Calculated properties

a mean-field microkinetic model on optB88-vdW//rev-vdW-DF2 (worse than guessing on published processes) run on thermal ALD of CoSi2 on Co/Si-terminated CoSi2(110) from Co(iPr-amd)2, then Si2Cl6, then H2, doses: 10 Pa for 2 s then 100 Pa for 10 s then 100 Pa for 10 s, with 5 s purges, iPr-amd: N,N'-diisopropylacetamidinate (remark: this model missed its lab check; the precursor already loosens a ligand as it lands; the model has no sink for the precursor's carbon, so any that stays limits growth; no growth of CoSi2, with solid Si3N4 favoured; that may be false, as this functional puts deposition too far uphill) finished: net per-cycle Co growth at 100 °C = 0.00 atoms/nm², net per-cycle Si growth at 100 °C = 0.00 atoms/nm², net per-cycle Co growth at 300 °C = 0.0098 atoms/nm², net per-cycle Si growth at 300 °C = 0.020 atoms/nm²